Calculated properties

TaNbO5 (space group P21/m), +1.5% biaxial strain in the (001) plane by DFT (PBE) => largest Nb–ligand distance in the first coordination shell 2.276 Å, perpendicular strain ε⊥ along the (001) normal -0.973 %
NbO4V (space group Cmmm, #65), (001) plane strained biaxially by +3.6% by DFT (PBEsol) => largest Nb–ligand distance in the first coordination shell 2.058 Å, perpendicular strain ε⊥ along the (001) normal -2.894 %
HfN4NbZr2 (space group Cmmm, #65) by DFT (PBEsol) => largest Nb–ligand distance in the first coordination shell 2.280 Å